Relaxed structures from a DFT study of Pb on Si's site at the 90° Shockley partial in Si (Fd-3m)

They can include metastable forms and reference structures, such as a clean host or a free molecule. Learned potentials proposed many of the starting structures, and made any amorphous part.

The defect in the dipole's cell (PbSi575, charge +2), relaxed in r2SCAN:
576
Lattice="18.8433 -18.9121 -0.0004 21.0148 18.9121 -0.0003 0 0 15.3992" pbc="T T T"
Si 23.08 -12.992 0.045
Si 18.67 -12.201 0.041
Si 25.255 -12.16 0.035
Si 11.946 -9.818 0.035
Si 14.18 -9.03 0
Si 9.705 -5.786 0.049
Si 26.255 9.062 0.002
Si 21.786 9.852 -0.001
Si 28.495 9.86 0.036
Si 15.167 12.168 0.036
Si 21.753 12.215 0.043
Si 17.342 13.003 0.046
Si 21.006 -16.151 0.106
Si 16.565 -15.345 0.097
Si 16.454 -12.983 0.05
Si 7.475 -6.654 0.054
Si 9.695 -3.372 0.069
Si 31.774 -2.877 0.125
Si 5.068 -2.75 0.112
Si 35.368 2.764 0.114
Si 8.645 2.892 0.128
Si 30.966 3.469 0.094
Si 4.343 3.566 0.103
Si 30.759 5.849 0.055
Si 32.978 6.707 0.055
Si 23.969 13 0.051
Si 17.238 15.358 0.104
Si 23.868 15.361 0.097
Si 19.419 16.163 0.107
Si 37.943 -0.389 0.198
Si 2.48 0.402 0.198
Si 4.735 -0.395 0.264
Si 35.687 0.407 0.265
Si 31.324 -0.597 0.534
Si 9.086 0.616 0.533
Si 29.057 -0.659 1.431
Si 11.357 0.624 1.421
Si 15.742 -0.396 1.684
Si 22.412 -0.383 1.746
Si 18.003 0.394 1.745
Si 24.675 0.404 1.686
Si 26.369 -5.929 1.838
Si 26.432 -3.591 1.799
Si 13.148 -3.472 1.822
Si 19.899 -3.538 1.822
Si 28.657 -2.932 1.798
Si 15.447 -2.742 1.814
Si 22.133 -2.736 1.81
Si 18.282 2.745 1.809
Si 24.931 2.759 1.842
Si 11.774 2.906 1.779
Si 13.988 3.593 1.795
Si 20.515 3.551 1.821
Si 14.052 5.931 1.839
Si 15.297 -9.827 1.931
Si 21.944 -9.844 1.916
Si 28.519 -9.801 1.86
Si 17.528 -9.05 1.917
Si 24.142 -9.041 1.904
Si 30.738 -6.793 1.855
Si 17.559 -6.685 1.873
Si 24.163 -6.696 1.862
Si 13.085 -5.851 1.878
Si 19.791 -5.899 1.862
Si 20.629 5.913 1.866
Si 27.322 5.915 1.912
Si 16.257 6.702 1.861
Si 22.861 6.704 1.876
Si 9.685 6.795 1.856
Si 16.281 9.048 1.905
Si 22.898 9.069 1.92
Si 11.904 9.804 1.86
Si 18.477 9.854 1.917
Si 25.129 9.853 1.932
Si 17.697 -16.138 2.031
Si 19.898 -15.349 2.022
Si 13.102 -12.999 1.989
Si 19.783 -12.991 1.972
Si 15.326 -12.197 1.972
Si 21.983 -12.2 1.963
Si 10.816 -9.017 1.962
Si 10.827 -6.615 1.962
Si 32.916 -5.978 1.964
Si 6.319 -5.886 1.985
Si 32.853 -3.645 2.037
Si 6.244 -3.514 2.023
Si 34.986 -2.757 2.039
Si 8.465 -2.65 2.03
Si 5.436 2.766 2.039
Si 34.233 3.543 2.048
Si 27.177 3.565 1.99
Si 7.567 3.658 2.04
Si 7.505 5.989 1.967
Si 29.6 6.638 1.969
Si 29.611 9.042 1.964
Si 18.44 12.211 1.965
Si 25.106 12.223 1.97
Si 20.64 13.004 1.973
Si 20.531 15.362 2.023
Si 22.732 16.153 2.03
Si 1.407 -0.398 2.117
Si 39.015 0.412 2.117
Si 32.032 2.676 2.077
Si 34.624 -0.409 2.215
Si 5.803 0.419 2.212
Si 8.082 -0.315 2.393
Si 32.348 0.324 2.391
Si 12.371 -0.307 3.414
Si 28.037 0.32 3.406
Si 25.748 -0.396 3.587
Si 14.665 0.403 3.584
Si 29.657 -3.77 3.744
Si 16.549 -3.537 3.746
Si 23.203 -3.528 3.738
Si 18.809 -2.752 3.742
Si 25.424 -2.741 3.713
Si 12.023 -2.647 3.739
Si 19.079 -0.399 3.677
Si 21.331 0.408 3.678
Si 14.995 2.746 3.712
Si 17.215 3.537 3.736
Si 10.771 3.754 3.728
Si 18.638 -9.835 3.847
Si 25.224 -9.827 3.834
Si 27.422 -9.054 3.787
Si 20.853 -9.047 3.835
Si 14.197 -6.663 3.808
Si 20.884 -6.686 3.792
Si 27.424 -6.734 3.768
Si 29.649 -6.07 3.774
Si 16.45 -5.901 3.793
Si 23.099 -5.887 3.781
Si 28.392 2.661 3.783
Si 21.585 2.763 3.754
Si 23.835 3.553 3.764
Si 17.323 5.896 3.782
Si 23.966 5.92 3.8
Si 10.777 6.058 3.769
Si 12.997 6.735 3.766
Si 19.536 6.7 3.794
Si 26.212 6.716 3.831
Si 13 9.055 3.788
Si 19.571 9.061 3.838
Si 15.197 9.835 3.833
Si 21.786 9.853 3.849
Si 16.459 -12.98 3.903
Si 23.08 -12.993 3.895
Si 18.674 -12.198 3.892
Si 25.255 -12.161 3.885
Si 11.93 -9.841 3.886
Si 14.168 -9.043 3.851
Si 7.476 -6.65 3.905
Si 9.706 -5.784 3.899
Si 9.695 -3.37 3.919
Si 30.731 3.394 3.925
Si 30.721 5.807 3.905
Si 32.952 6.673 3.906
Si 26.248 9.086 3.865
Si 28.494 9.865 3.888
Si 15.166 12.171 3.884
Si 21.753 12.215 3.893
Si 17.342 13.003 3.895
Si 23.969 13 3.901
Si 23.868 15.361 3.947
Si 21.006 -16.151 3.956
Si 16.579 -15.34 3.955
Si 31.776 -2.885 3.976
Si 5.068 -2.75 3.961
Si 37.945 -0.391 4.049
Si 2.48 0.402 4.048
Si 35.388 2.767 3.979
Si 8.645 2.892 3.977
Si 4.343 3.565 3.953
Si 17.238 15.357 3.954
Si 19.419 16.163 3.956
Si 4.736 -0.394 4.114
Si 35.691 0.406 4.117
Si 31.334 -0.604 4.379
Si 9.086 0.616 4.383
Si 29.059 -0.615 5.259
Si 11.356 0.624 5.27
Si 15.74 -0.397 5.534
Si 24.672 0.408 5.535
Si 26.433 -3.586 5.647
Si 28.648 -2.899 5.628
Si 22.412 -0.384 5.596
Si 18 0.393 5.595
Si 11.772 2.906 5.628
Si 13.986 3.592 5.643
Si 28.519 -9.802 5.711
Si 30.741 -6.799 5.71
Si 17.558 -6.688 5.722
Si 24.165 -6.693 5.711
Si 13.083 -5.853 5.728
Si 19.79 -5.9 5.712
Si 26.371 -5.925 5.687
Si 13.146 -3.473 5.671
Si 19.9 -3.539 5.67
Si 15.445 -2.743 5.664
Si 22.135 -2.735 5.659
Si 18.273 2.744 5.664
Si 24.967 2.754 5.668
Si 27.271 3.488 5.697
Si 20.503 3.552 5.678
Si 14.052 5.93 5.687
Si 20.626 5.914 5.718
Si 27.337 5.872 5.734
Si 16.256 6.703 5.709
Si 22.858 6.705 5.727
Si 9.685 6.795 5.706
Si 11.906 9.799 5.713
Si 13.091 -13.01 5.836
Si 19.785 -12.99 5.823
Si 15.318 -12.204 5.82
Si 21.985 -12.198 5.813
Si 15.293 -9.833 5.78
Si 21.946 -9.842 5.766
Si 17.524 -9.052 5.766
Si 10.813 -9.021 5.811
Si 24.143 -9.038 5.753
Si 10.826 -6.617 5.812
Si 32.918 -5.981 5.814
Si 6.319 -5.884 5.835
Si 7.505 5.988 5.817
Si 29.595 6.637 5.816
Si 16.28 9.048 5.753
Si 29.609 9.04 5.813
Si 22.897 9.071 5.771
Si 18.476 9.855 5.766
Si 25.124 9.865 5.79
Si 18.44 12.212 5.814
Si 25.103 12.232 5.825
Si 20.639 13.004 5.823
Si 17.703 -16.138 5.886
Si 19.902 -15.348 5.876
Si 32.856 -3.648 5.888
Si 6.244 -3.513 5.873
Si 34.986 -2.755 5.889
Si 8.466 -2.649 5.88
Si 31.96 2.664 5.886
Si 5.439 2.765 5.888
Si 34.185 3.53 5.875
Si 7.569 3.657 5.89
Si 20.531 15.363 5.873
Si 22.731 16.154 5.879
Si 1.408 -0.397 5.967
Si 39.016 0.412 5.968
Si 34.618 -0.407 6.063
Si 5.803 0.419 6.062
Si 8.083 -0.314 6.244
Si 32.337 0.326 6.242
Si 12.369 -0.308 7.264
Si 28.048 0.316 7.259
Si 25.753 -0.393 7.433
Si 14.662 0.403 7.434
Si 19.079 -0.399 7.526
Si 21.332 0.409 7.525
Si 27.424 -9.051 7.636
Si 20.884 -6.687 7.641
Si 27.426 -6.731 7.616
Si 29.646 -6.054 7.616
Si 16.45 -5.901 7.642
Si 23.099 -5.886 7.63
Si 29.651 -3.748 7.578
Si 16.55 -3.537 7.595
Si 23.204 -3.527 7.587
Si 18.81 -2.752 7.591
Si 25.426 -2.738 7.562
Si 12.022 -2.648 7.588
Si 14.987 2.747 7.563
Si 28.399 2.658 7.592
Si 21.602 2.763 7.593
Si 17.204 3.539 7.586
Si 23.863 3.551 7.595
Si 10.771 3.753 7.579
Si 17.319 5.897 7.632
Si 23.97 5.916 7.646
Si 10.777 6.057 7.62
Si 12.999 6.73 7.616
Si 19.532 6.702 7.644
Si 13.004 9.047 7.637
Si 23.082 -12.992 7.744
Si 18.671 -12.199 7.741
Si 25.257 -12.16 7.734
Si 11.928 -9.844 7.735
Si 18.637 -9.837 7.696
Si 25.226 -9.825 7.684
Si 14.167 -9.045 7.7
Si 20.852 -9.048 7.684
Si 14.196 -6.664 7.657
Si 9.705 -5.786 7.748
Si 26.223 6.685 7.661
Si 19.568 9.063 7.688
Si 26.254 9.066 7.703
Si 15.199 9.832 7.682
Si 21.782 9.855 7.698
Si 28.493 9.863 7.736
Si 15.169 12.167 7.733
Si 21.752 12.217 7.743
Si 17.343 13.003 7.745
Si 21.014 -16.151 7.805
Si 16.558 -15.345 7.797
Si 16.454 -12.983 7.75
Si 7.474 -6.652 7.754
Si 9.694 -3.372 7.769
Si 31.777 -2.885 7.826
Si 5.068 -2.749 7.812
Si 35.357 2.763 7.814
Si 8.645 2.892 7.828
Si 30.729 3.387 7.774
Si 4.349 3.567 7.803
Si 30.717 5.802 7.751
Si 32.948 6.669 7.755
Si 23.966 13.009 7.752
Si 17.239 15.358 7.804
Si 23.866 15.367 7.797
Si 19.419 16.164 7.806
Si 37.942 -0.389 7.898
Si 2.481 0.402 7.899
Si 4.736 -0.394 7.964
Si 35.685 0.406 7.966
Si 31.334 -0.606 8.231
Si 9.086 0.616 8.233
Si 29.061 -0.619 9.115
Si 11.357 0.624 9.121
Si 15.739 -0.397 9.383
Si 22.411 -0.384 9.443
Si 17.998 0.393 9.443
Si 24.672 0.407 9.38
Si 30.743 -6.802 9.546
Si 26.371 -5.925 9.535
Si 26.433 -3.586 9.496
Si 13.146 -3.474 9.521
Si 19.899 -3.539 9.519
Si 28.649 -2.903 9.478
Si 15.445 -2.743 9.513
Si 22.134 -2.735 9.507
Si 18.273 2.745 9.505
Si 24.968 2.754 9.513
Si 11.772 2.906 9.48
Si 27.272 3.487 9.501
Si 13.986 3.592 9.498
Si 20.503 3.553 9.512
Si 14.052 5.93 9.54
Si 15.292 -9.833 9.629
Si 21.946 -9.842 9.614
Si 28.52 -9.803 9.559
Si 17.524 -9.053 9.615
Si 24.143 -9.038 9.602
Si 17.558 -6.688 9.571
Si 24.165 -6.693 9.56
Si 13.083 -5.853 9.577
Si 19.79 -5.9 9.561
Si 20.627 5.914 9.563
Si 27.337 5.871 9.58
Si 16.256 6.703 9.561
Si 22.859 6.706 9.572
Si 9.685 6.794 9.555
Si 16.28 9.048 9.605
Si 22.897 9.071 9.617
Si 11.907 9.797 9.555
Si 18.476 9.855 9.618
Si 25.124 9.863 9.624
Si 17.703 -16.138 9.723
Si 19.902 -15.348 9.718
Si 13.091 -13.011 9.684
Si 19.785 -12.99 9.671
Si 15.318 -12.205 9.669
Si 21.984 -12.199 9.662
Si 10.813 -9.021 9.661
Si 10.826 -6.618 9.661
Si 32.919 -5.985 9.662
Si 6.319 -5.884 9.684
Si 32.858 -3.653 9.735
Si 6.244 -3.513 9.723
Si 34.986 -2.756 9.738
Si 8.466 -2.649 9.73
Si 31.957 2.663 9.739
Si 5.439 2.766 9.74
Si 34.182 3.529 9.725
Si 7.569 3.657 9.74
Si 7.505 5.988 9.666
Si 29.594 6.636 9.662
Si 29.609 9.04 9.661
Si 18.439 12.212 9.665
Si 25.104 12.231 9.667
Si 20.639 13.005 9.674
Si 20.53 15.363 9.723
Si 22.731 16.155 9.731
Si 1.406 -0.397 9.817
Si 39.015 0.412 9.817
Si 34.617 -0.408 9.915
Si 5.804 0.419 9.912
Si 8.083 -0.314 10.094
Si 32.335 0.323 10.094
Si 12.371 -0.307 11.114
Si 28.041 0.313 11.107
Si 25.747 -0.396 11.28
Si 14.665 0.403 11.285
Si 29.661 -3.779 11.413
Si 16.549 -3.537 11.444
Si 23.201 -3.528 11.436
Si 18.808 -2.752 11.439
Si 25.422 -2.741 11.41
Si 12.023 -2.647 11.438
Si 19.076 -0.399 11.374
Si 21.328 0.408 11.371
Si 14.995 2.746 11.414
Si 28.393 2.661 11.403
Si 21.584 2.763 11.431
Si 17.215 3.538 11.437
Si 23.834 3.554 11.425
Si 10.771 3.754 11.43
Si 18.638 -9.836 11.545
Si 25.224 -9.828 11.533
Si 27.422 -9.055 11.485
Si 14.168 -9.044 11.549
Si 20.853 -9.048 11.533
Si 14.196 -6.664 11.506
Si 20.884 -6.687 11.49
Si 27.426 -6.736 11.464
Si 29.652 -6.077 11.457
Si 16.45 -5.901 11.491
Si 23.098 -5.887 11.479
Si 17.323 5.896 11.482
Si 23.967 5.92 11.492
Si 10.776 6.058 11.47
Si 12.997 6.735 11.467
Si 19.536 6.7 11.493
Si 26.215 6.711 11.494
Si 13.001 9.055 11.488
Si 19.571 9.061 11.538
Si 26.249 9.084 11.542
Si 15.198 9.834 11.534
Si 21.785 9.853 11.548
Si 16.576 -15.342 11.638
Si 16.457 -12.981 11.598
Si 23.08 -12.993 11.594
Si 18.673 -12.198 11.589
Si 25.255 -12.162 11.584
Si 11.929 -9.843 11.584
Si 7.476 -6.651 11.604
Si 9.706 -5.784 11.598
Si 9.695 -3.37 11.618
Si 35.385 2.765 11.648
Si 30.728 3.393 11.627
Si 30.72 5.806 11.597
Si 32.951 6.671 11.604
Si 28.495 9.864 11.585
Si 15.167 12.169 11.585
Si 21.753 12.215 11.593
Si 17.342 13.003 11.596
Si 23.969 13.001 11.601
Si 23.868 15.362 11.647
Si 21.006 -16.151 11.654
Si 31.78 -2.897 11.674
Si 5.068 -2.749 11.661
Si 37.942 -0.39 11.748
Si 2.479 0.403 11.748
Si 8.645 2.893 11.679
Si 4.343 3.565 11.653
Si 17.238 15.358 11.654
Si 19.418 16.163 11.656
Si 4.735 -0.394 11.813
Si 35.687 0.407 11.816
Si 31.339 -0.619 12.082
Si 9.087 0.616 12.083
Si 29.059 -0.685 12.926
Si 11.357 0.624 12.971
Si 15.742 -0.396 13.234
Si 24.666 0.405 13.225
Si 27.174 3.549 13.215
Si 26.422 -3.599 13.342
Si 28.647 -2.953 13.306
Si 22.406 -0.384 13.29
Si 18.003 0.394 13.295
Si 24.927 2.758 13.339
Si 11.774 2.906 13.329
Si 13.988 3.593 13.345
Si 28.519 -9.801 13.41
Si 30.739 -6.794 13.404
Si 17.559 -6.686 13.421
Si 24.16 -6.699 13.409
Si 13.084 -5.852 13.426
Si 19.79 -5.9 13.41
Si 26.367 -5.935 13.383
Si 13.148 -3.472 13.37
Si 19.898 -3.538 13.368
Si 15.447 -2.742 13.363
Si 22.132 -2.737 13.356
Si 18.282 2.745 13.36
Si 20.516 3.551 13.37
Si 14.052 5.931 13.388
Si 20.63 5.913 13.415
Si 27.323 5.901 13.407
Si 16.257 6.702 13.411
Si 22.861 6.704 13.423
Si 9.685 6.796 13.406
Si 11.905 9.803 13.411
Si 13.098 -13.004 13.533
Si 19.782 -12.991 13.521
Si 15.323 -12.2 13.517
Si 21.982 -12.201 13.512
Si 15.296 -9.829 13.478
Si 21.943 -9.845 13.464
Si 17.527 -9.051 13.465
Si 10.815 -9.019 13.51
Si 24.141 -9.043 13.452
Si 10.826 -6.616 13.51
Si 32.918 -5.982 13.515
Si 6.319 -5.886 13.534
Si 7.505 5.989 13.516
Si 29.599 6.632 13.511
Si 16.281 9.048 13.455
Si 29.61 9.037 13.512
Si 22.898 9.069 13.469
Si 18.477 9.854 13.467
Si 25.129 9.853 13.48
Si 18.44 12.211 13.514
Si 25.106 12.224 13.521
Si 20.64 13.004 13.523
Si 17.696 -16.139 13.578
Si 19.897 -15.349 13.571
Si 32.856 -3.65 13.591
Si 6.244 -3.514 13.573
Si 34.986 -2.755 13.589
Si 8.465 -2.65 13.58
Si 32.02 2.671 13.559
Si 5.436 2.766 13.589
Si 34.226 3.535 13.555
Si 7.567 3.658 13.59
Si 20.531 15.363 13.573
Si 22.732 16.153 13.58
Si 1.407 -0.398 13.666
Si 39.015 0.412 13.666
Si 34.616 -0.407 13.764
Si 5.803 0.419 13.762
Si 8.082 -0.314 13.943
Si 32.335 0.328 13.942
Si 28.011 0.095 14.928
Si 12.371 -0.308 14.964
Si 25.708 -0.443 15.127
Si 14.665 0.403 15.134
Si 19.082 -0.397 15.226
Si 21.336 0.41 15.225
Si 27.422 -9.051 15.336
Si 20.877 -6.695 15.341
Si 27.425 -6.731 15.316
Si 29.647 -6.057 15.316
Si 16.456 -5.895 15.341
Si 23.089 -5.901 15.329
Si 29.651 -3.753 15.279
Si 16.554 -3.533 15.294
Si 23.184 -3.548 15.287
Si 25.399 -2.775 15.262
Si 18.813 -2.749 15.29
Si 12.023 -2.648 15.288
Si 14.995 2.747 15.263
Pb 28.452 2.652 15.304
Si 21.607 2.763 15.293
Si 17.215 3.537 15.286
Si 23.867 3.556 15.296
Si 10.771 3.754 15.278
Si 17.323 5.896 15.332
Si 23.968 5.919 15.346
Si 10.777 6.058 15.319
Si 12.997 6.735 15.317
Si 19.536 6.699 15.343
Si 13.001 9.054 15.338
Si 18.634 -9.84 15.396
Si 25.224 -9.826 15.383
Si 20.849 -9.054 15.384
Si 14.203 -6.653 15.356
Si 26.221 6.681 15.36
Si 19.571 9.061 15.388
Si 15.198 9.833 15.384
